Calculated properties

Q: What does detailed balance with unit sticking on rev-vdW-DF2 give for Al(C2H5)2(dmap) adsorbed on Al-terminated NiAl(100) (dmap: 1-dimethylamino-2-propoxide) (remark: this method missed its lab check on binding energies)?
A: The log10 of the desorption rate constant in s⁻¹ (200 °C) is -4.5, the log10 of the desorption rate constant in s⁻¹ (300 °C) is -0.4 and the log10 of the desorption rate constant in s⁻¹ (400 °C) is 2.5.

Q: What does DD-PBE0 on HSE06 geometries give for the W-vacancy pair (W_In–V_In) in indium gallium zinc oxide (InGaZnO4) (P2/m, monoclinic) (Ga and Zn ordered in rows, charge -1, spin 1/2, on the In site with 6 O at a mean 2.19 Å and the In site with 6 O at a mean 2.19 Å, about C1 symmetry, nucleus: W with 6 O at 1.81 to 2.16 Å, part of the defect and with the most spin) (remark: sensitive to the k-mesh)?
A: The net spin on the atom (in its Voronoi cell) is 0.764 electrons.

Task: estimate the ωB97M-V/SMD//B3LYP-D4 result for the aqueous Ge–Si oxidation reaction between H2O2 and the Ge(OH)F2–SiH3 molecular cluster model of SiGe (3 additional explicit water molecules, 1 M etchant, stepwise oxidation) (remark: this method missed its lab check; no saddle was found, so a constrained structure stands in for it).
Answer: electronic energy of the first transition state relative to the separated reactants (Si-O forms, Ge-Si breaks and H transfer) -10.2 kJ/mol

Task: estimate the harmonic transition-state theory on r2SCAN+rVV10//rev-vdW-DF2 result for the reaction of adsorbed HfBr with adsorbed H to give adsorbed Hf and adsorbed HBr on the Hf/N-terminated (100) surface of HfN (remark: the same calculation in rev-vdW-DF2 missed its lab check on barriers; freeing the products takes more than this barrier; probably too high; only an estimate, as no saddle converged; a reactant or product has no intact minimum).
Answer: log10 of the forward rate constant in s⁻¹ (200 °C, per site at unit coverages) -24.4, log10 of the forward rate constant in s⁻¹ (300 °C, per site at unit coverages) -17.5 and log10 of the forward rate constant in s⁻¹ (400 °C, per site at unit coverages) -12.7

Task: estimate the r2SCAN+rVV10 result for the reaction S-H* + InMe3 → S-InMe2* + CH4 (first ligand exchange) on 2×1-reconstructed Ge(100) with SH and H sharing each dimer and no alternation of the SH side along the row (in-plane supercell area 1.28 nm²) (remark: this method missed its lab check on barriers).
Answer: activation barrier (from the adsorbed state) 0.60 eV, transition-state energy (relative to the separated reactants) -0.15 eV, reverse barrier (from the adsorbed products) 2.18 eV and overall barrier (largest rise from any state to a later one, desorption included) 0.60 eV

Task: estimate the DFT-r2SCAN result for phosphorus diffusion along the Σ5 (310)[001] symmetric tilt grain boundary in fcc rhodium (remark: this method missed its lab check).
Answer: activation energy including any defect formation (along [001]) 1.36 eV, activation energy including any defect formation (along [1-30]) 1.61 eV, activation energy in the easiest direction minus the bulk's -0.71 eV and activation energy in the easiest direction minus the bulk's, plus the segregation energy -2.50 eV

Task: estimate the DFT-HSE06 result for interstitial Ta in cristobalite-like GeSe2 (I-42d).
Answer: distance from the Ta atom to its nearest neighbour, Se (charge +3) 2.53 Å, distance from the Ta atom to its nearest neighbour, Se (charge +2) 2.45 Å, distance from the Ta atom to its nearest neighbour, Se (charge +1) 2.46 Å, distance from the Ta atom to its nearest neighbour, Se (charge 0) 2.49 Å, distance from the Ta atom to its nearest neighbour, Se (charge -2) 2.51 Å and distance from the Ta atom to its nearest neighbour, Se (charge -3) 2.51 Å

Task: estimate the r2SCAN on r2SCAN+rVV10 geometries result for a free-standing (101) film of 8 cation layers cut from polar orthorhombic (Pca21) Hf0.5Zr0.5O2 (polar axis c, Hf and Zr in alternate planes, with 3 × (O added as a peroxide) on each face per 37 Å² cell) (remark: not checked against measurements; includes the effect of the field from its faces' net charge).
Answer: excess energy per surface area (mean of both faces, relative to the crystal and free O2 at 0 K) 2.326 J/m² and energy relative to the bulk monoclinic (P21/c) phase and free O2 at 0 K 722.6 meV per cation

Task: estimate the DFT-PBEsol result for the band of the symmetric stretch of H bonded to Ge and Si (one mode per cell) at the reacting site after the step Ge2H6(g) → Ge2H5* + H* (at the two atoms of one dimer (bare Ge and bare Ge)) on clean Si(001)-2×1 (2.4 nm² cell) (remark: not checked against measurements; the product may have lower forms; rough, from few k-points).
Answer: infrared intensity (per cell, summed over both in-plane directions) 53 km/mol

Task: estimate the r2SCAN+rVV10 result for one H2 molecule in amorphous Ta3N5 (at one cell's bottleneck, in a ring of 4 Ta and 4 N atoms, centred 1.9 Å from the nearest atom of the undisturbed glass, closest contact H to N 1.90 Å) (remark: a learned potential made the glass; bonds of the glass change; for the intact gas, which may also react with the glass).
Answer: length of the hop over the barrier 3.1 Å, largest net move of an atom of the glass in the hop over the barrier 0.8 Å, barrier of that single hop from its shallower side (at coarser settings) 0.11 eV and barrier of that single hop from its deeper side (at coarser settings) 0.91 eV

Q: What does r2SCAN+rVV10 give for a single Zr adatom on bare TaC(100)?
A: The distance to the nearest C atom (at the easiest hop's saddle) is 2.10 Å, the height above the clean surface's outermost atom (at the easiest hop's saddle) is 1.96 Å, the Bader charge (at the easiest hop's saddle) is 0.82 e and the magnitude of its Hirshfeld spin moment (at the easiest hop's saddle) is 0.00 μB.

Q: What does r2SCAN ΔSCF on r2SCAN+rVV10 geometries give for a surface Zr atom (bonded to 6 O, and to N of the adsorbate; 1.5 Å below the adsorbate-free surface's top heavy atom) beside the adsorbed product of the step O-Zr(C5H5)(NMe2)2* → O-ZrH(C5H5)(NMe2)* + MeN=CH2 (earlier: ZrCp(NMe2)3 binds at O-H and loses NMe2 as HNMe2) on hydroxylated monoclinic ZrO2(-111), with 4.5 bridging OH per nm² (coverage 0.75 per nm²) (remark: its lab check passed, but had no case like this; its calibration, in a metal, may not carry over; the product may have lower forms; less sure for a transition metal in a compound)?
A: The core-level Zr 3d5/2 binding energy (from the vacuum level of the adsorbate-free surface, calibrated to one measured line) is 186.03 eV.

Task: estimate the CCSD(T)//ωB97X-D3(BJ) result for gaseous SF5Br (name: bromopentafluorosulfur) (remark: not checked against measurements).
Answer: vertical ionization energy 11.71 eV, vertical electron affinity 1.15 eV, adiabatic electron affinity 2.73 eV and anion vertical detachment energy 4.09 eV

Task: estimate the transition-state theory on r2SCAN+rVV10 result for the reaction Si-N + H2 → Si-H + H-N of one molecule with one Si-N bond in Si4O5N2 (amorphous) (one representative 1.74 Å bond, attacked Si coordinated by 2 O and 2 N, leaving N by 3 Si at 115° and 126° to that bond) (remark: not checked against measurements; a learned potential made the glass; may be several orders of magnitude too high; the highest of 3 saddles; rough, as the saddle's unstable mode wasn't resolved; no tunnelling or back reaction).
Answer: log10 of the rate constant in s⁻¹ (once the molecule is beside the bond, 25 °C) -35.8 and log10 of the rate per bond in s⁻¹ (in equilibrium with the gas at 1 bar, 25 °C) -42.6

Q: What does rev-vdW-DF2 give for Zn in place of one Si atom 2.8 Å below the Si/Ti-terminated C54-TiSi2(131) surface (axes a < b < c)?
A: The height of Zn above the clean surface's top atoms is -2.85 Å, the displacement of Zn from the lattice site is 0.05 Å, the distance from Zn to the nearest Si is 2.53 Å, the distance from Zn to the nearest Ti is 2.62 Å, the Bader charge of Zn is -0.23 e and the largest displacement of a host atom is 0.11 Å.

Task: estimate the r2SCAN+rVV10 result for the etch step CH3Cl(g) → CH3 (on 1 Al and 2 Ru) + Cl (on 2 Ru) (CH3Cl breaking its C-Cl bond) on bare (110) facet of RuAl (1.00 nm² slab cell) (remark: not checked against measurements; r2SCAN+rVV10's magnetism here may be an artefact).
Answer: adsorption energy before reaction (negative if bound) -0.79 eV

Q: What does DD-r2SCAN give for Al on the Sn site in tetragonal rutile tin(IV) oxide (total spin moment of 2 μB in the +1 charge state and 1 μB in the 0 charge state) (remark: such values missed their lab check)?
A: The vertical emission energy if radiative (electron capture at charge +1) is 1.69 eV and the vertical photoionization energy (hole release from charge +1) is 2.30 eV.

Task: estimate the transition-state theory on RPBE//r2SCAN+rVV10 result for the ligand transfer F* + SiHCl(CH3)2 → Cl* + SiHF(CH3)2, which hands Cl to the added Zn atom (originally bonded to 5 F) on (110) ZnF2 with one additional ZnF2 unit (1.65 nm² slab cell) (remark: r2SCAN+rVV10 missed its lab check on barriers).
Answer: log10 of the rate constant of crossing the barrier in s⁻¹ (from the adsorbed state, 150 °C) 2.2, log10 of the rate constant of crossing the barrier in s⁻¹ (from the adsorbed state, 250 °C) 4.2 and log10 of the rate constant of crossing the barrier in s⁻¹ (from the adsorbed state, 350 °C) 5.6

Task: estimate the PW6B95-D3(BJ)//ωB97X-D3(BJ) result for the Al(CH3CH)(C2H5)2 + HF abstraction channel of the gas-phase F + Al(C2H5)3 reaction (remark: the same calculation in ωB97M-V missed its lab check on activation energies; the saddle lies below the separated products).
Answer: activation enthalpy at 298 K (from separated reactants, doublet path) -201.3 kJ/mol

Q: What does ωB97X-D3(BJ) give for gaseous CrCp(NH2)⁻ (sextet, anion of: amido(cyclopentadienyl)chromium)?
A: The shortest Cr-C distance (center to ligand) is 2.421 Å, the longest Cr-C distance (center to ligand) is 2.750 Å, the Cr-N distance is 2.014 Å and the Cp-Cr-N angle is 145 degrees.

Q: What does DFT-r2SCAN give for interstitial H in amorphous In-Nb oxide (In:Nb = 5:1) (mean over sites) (remark: a learned potential made the glass; not checked against measurements)?
A: The lowest single-hop barrier (charge +1, the proton moves to another O) is 0.66 eV.

Q: What does PBEsol on rescaled r2SCAN geometries give for B trapped at a vacancy of Ta in Ta4N5 (I4/m) (remark: not checked against measurements)?
A: The log10 of the vacancies per host atom needed to trap half of the B (100 °C) is -34.0, the log10 of the vacancies per host atom needed to trap half of the B (400 °C) is -19.0 and the log10 of the vacancies per host atom needed to trap half of the B (800 °C) is -12.1.

Q: What does DFT (LDA) give for a periodic (001) heterostructure of alternating B1-phase MgO and ZnO layers (1:1 cation-plane layering, stress-free cell, P4/mmm symmetry, pc axes with a ≤ b, single domain at 0 K under fixed strain) (remark: not checked against measurements; r2SCAN+rVV10 misses the rise in permittivity seen in real (Be,Mg)O films)?
A: The mean static permittivity is 15.2, the static permittivity normal to the layers is 14.8, the static permittivity along a is 15.4, the static permittivity along b is 15.4 and the static permittivity along c is 14.8.

Task: estimate the r2SCAN+rVV10 result for 4H-SiC(11-20) with 18.6 F per nm² adsorbed onto the initially bare surface (1.07 nm² slab cell) (remark: a rebuilt layer, which a real surface needn't reach; from a provisional projection).
Answer: mean ICOHP of the intact back bonds to C before the modification (surface Si bonded to 1 F of the added atoms) -7.50 eV and mean ICOHP of the intact back bonds to C after the modification (surface Si bonded to 1 F of the added atoms) -7.26 eV

Task: estimate the PBEsol ΔSCF on HSE06 geometries result for a Hf atom (bonded to 6 O at 1.99 to 2.23 Å; 5.5 Å from the defect's centre; 1.0 Å into the amorphous HfO2 from the interface) at a Ga vacancy with added 2 H (charge -1; 4.0 Å into the amorphous InGaZnO4 from the interface) in a stack of HfO2 on InGaZnO4 (both amorphous) (remark: atoms' shifts narrowly missed their lab check; one small model of the interface; includes a wider rearrangement of the stack; the passivant doesn't stay bonded at the defect; the frozen core made Hf's shifts 21% too large in test molecules).
Answer: core-level Hf 4f binding-energy shift (relative to the same atom without the defect) -0.79 eV, initial-state part of the Hf 4f shift (relative to the same atom without the defect) -0.85 eV and final-state (screening) part of the Hf 4f shift (relative to the same atom without the defect) 0.06 eV

Task: estimate the result of a collision-limit estimate on ωB97M-V//PBE0-D3(BJ) for the gas-phase reaction [ZnMeCl]2 → 2 ZnMeCl (remark: not checked against measurements).
Answer: log10 of an upper bound on the high-pressure rate constant in s⁻¹ (200 °C) 9.3, log10 of an upper bound on the high-pressure rate constant in s⁻¹ (300 °C) 10.6 and log10 of an upper bound on the high-pressure rate constant in s⁻¹ (400 °C) 11.5

Q: What does ωB97M-V/C-PCM//B3LYP-D4 give for the aqueous oxidation of the Si-Ge bond of SiF3-Ge(GeH3)3 (a cluster model of SiGe) by H2O2 (3 further explicit waters, etchant at 1 mol/L, multistep oxidation) (remark: this method missed its lab check; the change with temperature is unreliable; ωB97M-V's barriers for Ge and SiGe are far above those from measured etch rates)?
A: The log10 of the Eyring rate per bond in s⁻¹ (80 °C, 1 mol/L of etchant) is 0.3.

Q: What does DFT-HSE06 give for the La-Zr pair (La_Hf–Zr_Hf) in baddeleyite-type hafnium(IV) oxide (charge +1, spin 1, about C1 symmetry, nucleus: Zr with 7 O at 2.05 to 2.20 Å, part of the defect, 2.05 Å from the atom with the most spin)?
A: The quadrupole coupling eQVzz/h of ⁹¹Zr is 11.1 MHz, the field-gradient asymmetry η is 0.76, the net spin on the atom (in its Voronoi cell) is -0.028 electrons, the net s spin on the atom (in its PAW sphere) is -0.004 electrons, the net p spin on the atom (in its PAW sphere) is -0.001 electrons and the net d spin on the atom (in its PAW sphere) is -0.022 electrons.

Q: What does DFT-r2SCAN give for W substituting for Ni at the coincidence interface of NiAl(110) with Ru(0001) (substituting for Ni 1.3 Å from the interface plane, one solute atom per 0.93 nm², matched at 8:15 surface cells, rotated by 30°, Ru strained by -0.2% and -2.2%) (remark: not checked against measurements; an idealized interface, with no sites tried inside the Ru)?
A: The segregation energy from a substitutional site in bulk NiAl (negative if bound) is -0.79 eV.

Q: What does PBEsol (partly with r2SCAN force constants) + T-matrix and Boltzmann transport give for interstitial Fe in wurtzite ZnO (P63mc) (charge +3, 5 unpaired electrons, no free-carrier scattering, 1e20 defects/cm³, 300 K, relaxation-time approximation) (remark: the same calculation in r2SCAN missed its lab check on dopants that give free carriers; the defect's scattering is probably a little low; leaves out scattering by the defect's spin or reorientation)?
A: The phonon frequency (below which 50% of the heat is carried) is 1.5 THz and the phonon mean free path (below which 50% of the heat is carried) is 110 nm.

Q: What does DFT-r2SCAN give for Sb_i diffusion in dimolybdenum nitride (Mo2N) (I41/amd, tetragonal)?
A: The Bader charge of Sb (at the transition state) is -0.17 e, the magnetic moment of Sb (at the transition state) is 0 μB, the relaxation volume (at the transition state) is 31.0 Å³, the shortest Sb-Mo distance (at the transition state) is 2.43 Å and the shortest Sb-N distance (at the transition state) is 2.58 Å.

Q: What does a collision-limit estimate on PBE0-D3(BJ) give for the gas-phase reaction GaMe2(GeH3) → GaMe2 + GeH3 (remark: not checked against measurements)?
A: The log10 of an upper bound on the high-pressure rate constant in s⁻¹ (200 °C) is -13.0, the log10 of an upper bound on the high-pressure rate constant in s⁻¹ (300 °C) is -7.7 and the log10 of an upper bound on the high-pressure rate constant in s⁻¹ (400 °C) is -4.0.